Crystal; System; Method; Remark; Ionization potential (IP) [eV]
Sb₂SeTe₂; 2D slab; PBE+D3(BJ); doubtful; 5.42
WSeTe; sheet; PBE+D3(BJ); doubtful; 5.25
WSSe; sheet; PBE+D3(BJ); doubtful; 5.02
MoSeTe; 2D slab, two monolayers stacked with a 180° twist, selenium above tellurium; LDA; doubtful; 4.41
plumbous bromide; 2D slab, bilayer, 0° twist, Br atop Br; r2SCAN+rVV10; -; 7.26
Bi₂SeTe₂; 2D slab, bilayer, parallel stacking, Te over Se; vdW-DF-cx; -; 5.14
titanium(IV) selenide; 2D slab; GGA-PBE; -; 6.05
ZrSSe; 2D slab, two monolayers stacked with a 180° twist, selenium above zirconium; LDA; -; 5.87
platinum disulphide; 2D slab, bilayer, one layer rotated by 180°, S over deeper-lying S; HSE; doubtful; 6.29
indium(II) sulfide; 2D slab, double layer, 180° relative rotation, S facing a hollow of the other layer; PBE+D3(BJ); -; 6.07
BeSiCS; 2D slab; r²SCAN; doubtful; 5.01
InGaSeTe; sheet; PBE+D3(BJ); doubtful; 5.87
indium(II) telluride; 2D slab, double layer, 180° relative rotation, Te facing a hollow of the other layer; PBE+D3; -; 4.96
InGaSe2; sheet, two layers, turned 180°, Se over Se; PBE+D3(BJ); doubtful; 5.52
moly disulfide; 2D slab, bilayer, 180° twist, S on top of S; LDA; -; 5.72
SbBiSeTe₂; 2D slab, bilayer, parallel stacking, Te over Se; HSE; doubtful; 5.06
BiSbSe₃; 2D slab, bilayer, 0° twist, Se over deeper-lying Se; PBE+D3(BJ); doubtful; 5.43
GaSe; sheet; r²SCAN; -; 6.14
SiSSe; 2D slab, bilayer, 180° twist, Se on top of Se; LDA+SOC; doubtful; 6.00
ordered In₀.₅Ga₀.₅S; 2D slab, double layer, 180° relative rotation, S facing a hollow of the other layer; r²SCAN; doubtful; 6.61
MoTe2; sheet, two layers, turned 180°, Te over a hollow; rev-vdW-DF2; -; 5.11
stannic sulfide; 2D slab; LDA; -; 6.94
InSbTe₃; 2D slab, two monolayers stacked with a 180° twist, tellurium above antimony; PBE+D3; doubtful; 4.29
diantimony triselenide; 2D slab, bilayer, one layer rotated by 180°, Se over deeper-lying Se; PBE+D3(BJ); -; 5.15
Bi₂Se₂Te; 2D slab, bilayer, 0° twist, Se atop Se; PBE+D3(BJ); -; 5.63
boron antimonide; 2D slab; LDA+SOC; -; 4.70
bismuth sulphide; 2D slab, bilayer, parallel stacking, S over Bi; SCAN; -; 6.40
ScSbSe₂Te; 2D slab, two monolayers stacked with a 180° twist, tellurium above selenium; revTPSS; doubtful; 3.98
InSe; sheet, two layers, turned 180°, Se over Se; PBE+D3; -; 5.74
molybdenum(IV) selenide; 2D slab, double layer, 180° relative rotation, Se facing a hollow of the other layer; HSE; -; 5.49
boron nitride; 2D slab, bilayer, 0° twist, N atop N; rev-vdW-DF2; -; 5.83
zirconium disulphide; 2D slab, bilayer, 0° twist, S over deeper-lying S; r²SCAN; -; 6.69